{"formula": "La4CuInO8", "sg": "C2/m", "xc": "PBEsol", "volumetric mass density [g/cc]": 6.957, "average nearest-neighbor distance [Å]": 2.169, "lattice parameter a [Å]": 12.41, "lattice constant b [Å]": 5.560, "c-axis lattice parameter [Å]": 5.963, "conventional-cell β [°]": 91.35}
{"formula": "vanadium disulfide", "case": "atomically thin sheet, +1% in-plane biaxial strain", "xc": "r²SCAN", "net magnetic moment μ [μ_B/atom]": 0.3}
{"formula": "WCo₇", "sg": "P4/mmm, tetragonal", "xc": "SevenNet-l3i5 (machine-learned potential)", "remark": "without LO-TO splitting", "highest-frequency Γ mode without LO–TO splitting [1/cm]": 246}
{"formula": "CaBaHf₂O₆", "sg": "Amm2, orthorhombic", "case": "at the lattice parameters of CaPbHf₂O₆", "xc": "PBE", "average electron effective mass [m_e]": 0.56}
{"formula": "Pt₃PdGeSi₃", "sg": "Pm, monoclinic", "case": "under biaxial strain of +1% in the (010) plane", "xc": "r²SCAN", "volume [Å³/atom]": 16}
{"formula": "GeSi₂C₂", "sg": "R3m, rhombohedral", "case": "at a pressure of 1.5 GPa", "xc": "LDA", "density of states N(E) averaged over approximately EF ± 0.2 eV [states/eV per atom]": 0.223}
{"formula": "anatase hafnium oxide", "xc": "GW (G₀W₀@PBE)", "calculated band gap Eg [eV]": 6.3, "expt.": "HfO2 (phase not stated): band gap = 6.0 eV"}
{"formula": "10H-silicon carbide", "sg": "P3m1, trigonal", "xc": "HSE06@PBE", "calculated lowest direct bandgap [eV]": 4.180, "expt.": "SiC (3C, F-43m): smallest direct gap = 6.0 eV (298 K)"}
{"formula": "Ta₃Mo₃N₄", "sg": "P4mm, tetragonal", "case": "uniaxial strain ∥ [110]: -0.5%", "xc": "r²SCAN", "remark": "without LO-TO splitting", "highest-frequency Γ mode without LO–TO splitting [1/cm]": 610}
{"formula": "AlB₂N₃", "sg": "P3m1, trigonal", "xc": "r²SCAN", "remark": "doubtful: the average over energy may be far from the value at the Fermi level itself, and can even change the other way", "density of states N(E) averaged over approximately EF ± 0.4 eV [states/eV per atom]": 0.186}
{"formula": "InGaAl₂O₆", "sg": "R3, rhombohedral", "case": "uniaxial strain ∥ [11̄00]: +1.5%", "xc": "PBE", "c-axis lattice parameter [Å]": 13.69, "volumetric mass density [g/cc]": 5.459, "average nearest-neighbor distance [Å]": 1.929, "minimum first-shell distance around O [Å]": 1.877, "distance from O to its farthest first-shell neighbor [Å]": 2.207, "average lateral strain [%]": -0.427}
{"formula": "Ag₃Sb", "sg": "P6̄m2, hexagonal", "case": "under biaxial strain of +2% in the (0001) plane, other dimensions fixed", "xc": "PBEsol", "remark": "doubtful", "density of states N(E) averaged over approximately EF ± 0.2 eV [states/eV per atom]": 0.363, "Fermi velocity averaged over the Fermi surface [10⁵ m/s]": 9.386}